BeCN2 [R3m] by HSE06+D3 → calculated bandgap 4.27 eV
Rb2MgSiS4 [C2] by r²SCAN → r2SCAN electronic dielectric constant 3.29